First-principles data

Within r²SCAN, the (100) Sr₄Hf₃SnO₁₂ surface [P-1] (2 O termination above O and Sr₂HfSn, from the bulk band edges) is found to have an electron affinity χ of 1.61 eV.
the (21-30) lanthanum indium oxide surface [P6₃cm] (half a layer of O termination above 0.5 In (out of LaInO), half a layer of O, LaIn₀.₅O₂ (out of LaInO₃) and LaInO₃, from the bulk band edges) was studied in HSE06, where its electron affinity χ equals 2.72 eV.
The (001) surface of PrSc3(BO3)4 [C2/c] (ending in O over O and B, from the bulk band edges) was studied in r²SCAN (remark: 4f levels left out), where its electron affinity χ equals 2.12 eV.
Within HSE06, the (001) potassium calcium bromide surface [Pnma] (2 Br termination above Br, from the bulk band edges) is found to have an electron affinity χ of 1.76 eV.
Within r2SCAN+rVV10, the (010) ordered InAs₀.₇₅P₀.₂₅ surface [Pmm2] (InP termination above InAs, from the bulk band edges) is found to have an electron affinity χ of 4.83 eV.
Within r²SCAN, the (100) ordered BeSiAs₁.₅P₀.₅ surface [C2] (half a layer of As termination above BeSi, from the bulk band edges) is found to have an electron affinity χ of 4.43 eV.
Within r2SCAN+rVV10, the (101) KPb₂Br₅ surface [I4/mcm] (half a layer of Br termination above Br and Pb, from the bulk band edges) is found to have an electron affinity χ of 3.43 eV.
Within r²SCAN, the (11-22) CaTiTeO₆ surface [P312] (O termination above 2 O, from the bulk band edges) is found to have an electron affinity χ of 4.76 eV.